r²SCAN run on tetragonal TlInSe2 in I4/mcm finished: modulus of rigidity (G) = 14 GPa, Young's modulus = 36 GPa
r²SCAN run on Mg2ScO3 in Immm finished: modulus of rigidity (G) = 118 GPa, Young's modulus = 285 GPa
r²SCAN run on Th in Fm-3m finished: modulus of rigidity (G) = 41.5 GPa, Young's modulus = 99.8 GPa [experimental value: shear modulus = 28 GPa (298 K), Young's modulus = 71 GPa (298 K)]
r2SCAN+rVV10 run on SrIn2P2 in P63/mmc finished: modulus of rigidity (G) = 38 GPa, Young's modulus = 94 GPa
r²SCAN run on TiCrC2 in P63/mmc finished: modulus of rigidity (G) = 191 GPa, Young's modulus = 459 GPa
r²SCAN run on B1 thorium(IV) carbide finished: modulus of rigidity (G) = 78 GPa, Young's modulus = 198 GPa
r²SCAN run on ordered CdTe0.25S0.75 in I-42m finished: modulus of rigidity (G) = 16 GPa, Young's modulus = 44 GPa
r²SCAN run on ZrIn3 in I4/mmm finished: modulus of rigidity (G) = 55 GPa, Young's modulus = 135 GPa
r²SCAN run on Y2Cr2C3 in C2/m finished: modulus of rigidity (G) = 78 GPa, Young's modulus = 200 GPa
r²SCAN run on Pa3Al in I4/mmm finished: modulus of rigidity (G) = 56 GPa, Young's modulus = 142 GPa
r²SCAN run on TiW in Cmmm finished: modulus of rigidity (G) = 56 GPa, Young's modulus = 154 GPa
r²SCAN run on Sc6Sn2O in P-3m1 finished: modulus of rigidity (G) = 49 GPa, Young's modulus = 124 GPa